* Sr8Bi5I (space group I-4, No. 82): DFT (r2SCAN) ε_elec from r2SCAN 9.27
* Ca4V2O9 (space group P-3c1): DFT (r2SCAN) ε_elec from r2SCAN 4.39
* ScAl(BO3)2 (space group R-3, No. 148): DFT (r2SCAN) ε_elec from r2SCAN 3.37
* AuIn5Te8 (space group P-42m, No. 111): DFT (r2SCAN) ε_elec from r2SCAN 10.39
* Zn5TeSe4 (space group I-4m2, No. 119): DFT (r2SCAN) ε_elec from r2SCAN 6.73
* cubic double perovskite strontium aluminum niobate: DFT (r2SCAN) ε_elec from r2SCAN 4.24
* BaGa2Se4 (space group Cccm, No. 66): DFT (r2SCAN) ε_elec from r2SCAN 5.50
* Al2CS (space group R-3m): DFT (r2SCAN) ε_elec from r2SCAN 5.13